Calculated properties

Mg2AgAlTe4 [I-42m], -1% biaxial strain in the (100) plane; BEEF-vdW; electron effective mass m*: 0.15 m₀
Rb$_{3}$SbSeTe$_{3}$ [R3m, rhombohedral]; TASK; electron effective mass m*: 0.74 m₀
hafnium oxide [Pbcn, orthorhombic], -0.75% uniaxial deformation along [001]; MS-PBEl; electron effective mass m*: 1.00 m₀
urea (CH4N2O) [P-421m], at 2 GPa; HSE06+D3; electron effective mass m*: 0.78 m₀
Zr$_{4}$SnS$_{10}$ [C2/m, monoclinic]; r2SCAN+D3(BJ); electron effective mass m*: 0.64 m₀
KYHfTiO$_{6}$ [F-43m, cubic], at 2 GPa; PBEsol; electron effective mass m*: 0.49 m₀
Al$_{7}$P$_{2}$As$_{3}$Sb$_{2}$ [Cm, monoclinic]; PBEsol; electron effective mass m*: 0.33 m₀
La$_{2}$Se$_{2}$HF [P-6m2, hexagonal]; r²SCAN; electron effective mass m*: 0.44 m₀
C$_{46}$H$_{54}$Si$_{2}$ [P-1, triclinic]; vdW-DF-cx (remark: doubtful); electron effective mass m*: 4.86 m₀
C$_{16}$H$_{6}$F$_{4}$N$_{2}$O$_{2}$ [P2$_{1}$/c, monoclinic], at 2 GPa; HSE06+D3(BJ); electron effective mass m*: 3.99 m₀
Sr$_{3}$TiGeO$_{7}$ [I4mm, tetragonal], constrained to the Sr$_{3}$TiSnO$_{7}$ lattice; r2SCAN+rVV10; electron effective mass m*: 0.69 m₀
hcp argon [P6$_{3}$/mmc, hexagonal], at 2 GPa; rVV10; electron effective mass m*: 0.48 m₀ [lab value: Ar (solid, Fm-3m) at ambient pressure: electron mass = 0.45 m_e (from Wannier series of CH3I impurity, impurity exciton spectra)]
ordered Cd$_{0.2}$Mg$_{0.8}$Se$_{0.6}$Te$_{0.4}$ [Cm, monoclinic]; LDA; electron effective mass m*: 0.15 m₀
RbCrSe$_{2}$O$_{8}$ [P-3, trigonal], constrained to the RbCrS$_{2}$O$_{8}$ lattice; PBEsol (remark: doubtful); electron effective mass m*: 3.07 m₀
Na$_{3}$SiH$_{7}$ [P4/mbm, tetragonal]; PBEsol; electron effective mass m*: 0.50 m₀
C$_{4}$H$_{20}$B$_{4}$I$_{2}$N$_{2}$O$_{6}$ [P-1, triclinic], at 3 GPa; MS1 (remark: doubtful); electron effective mass m*: 8.20 m₀
Sr2AuAsO6 [C2/m], +0.75% biaxial strain in the (010) plane; r²SCAN (remark: doubtful); electron effective mass m*: 3.54 m₀
RbClF$_{6}$ [R-3m, rhombohedral]; PBEsol (remark: doubtful); electron effective mass m*: 2.05 m₀
C$_{6}$H$_{3}$I$_{3}$ [P2$_{1}$2$_{1}$2$_{1}$, orthorhombic], at 4.5 GPa; rev-vdW-DF2; electron effective mass m*: 1.17 m₀
Li3AgCl4 [R3m]; r2SCAN-L; electron effective mass m*: 0.78 m₀
RbCdCl$_{2}$Br [P4/mmm, tetragonal], under uniaxial strain of +2% in the [001] direction, other dimensions fixed; PBEsol; electron effective mass m*: 0.21 m₀
gallium vanadate [C2/m, monoclinic], constrained to the GaNbO$_{4}$ lattice; OFR2 (remark: doubtful); electron effective mass m*: 2.59 m₀
CH$_{3}$Cl [P2$_{1}$/c, monoclinic]; rev-vdW-DF2 (remark: doubtful: the cells may differ in a second way, such as a distortion that only some of them made, so their differences needn't come from the stated change); electron effective mass m*: 1.66 m₀
AuAlSTe [I212121]; PBEsol (remark: doubtful: the gap is so narrow that the bands may be inverted); electron effective mass m*: 0.07 m₀
lutetium pyrogermanate [P4$_{3}$2$_{1}$2, tetragonal]; r²SCAN; electron effective mass m*: 0.41 m₀
CH$_{7}$N$_{7}$O$_{4}$ [Pc, monoclinic], ε$_{biax}$ = +2.4% in the (001) plane; LDA (remark: doubtful); electron effective mass m*: 7.09 m₀
Ba2Lu2O5 [Ima2]; PBEsol; electron effective mass m*: 0.47 m₀
LiBi$_{4}$Nb$_{3}$O$_{14}$ [C2/c, monoclinic]; HSE06; electron effective mass m*: 1.18 m₀
C$_{6}$H$_{10}$O$_{6}$ [C2, monoclinic], at 6 GPa; HSE06+D3(BJ) (remark: doubtful); electron effective mass m*: 4.95 m₀
ordered BaCaZnAs$_{0.5}$P$_{0.5}$Bi [Cm, monoclinic]; r²SCAN; electron effective mass m*: 0.32 m₀
6H-SiC [P63mc], +0.75% shear strain between [1-100] and [11-20]; HSE06 (remark: doubtful); electron effective mass m*: 0.53 m₀ [lab value: unstrained SiC (6H, P63mc): electron mass = 0.61 m_e]
LaScAl2O6 [P4/mmm], +1.5% shear strain between [100] and [001]; AM05; electron effective mass m*: 0.71 m₀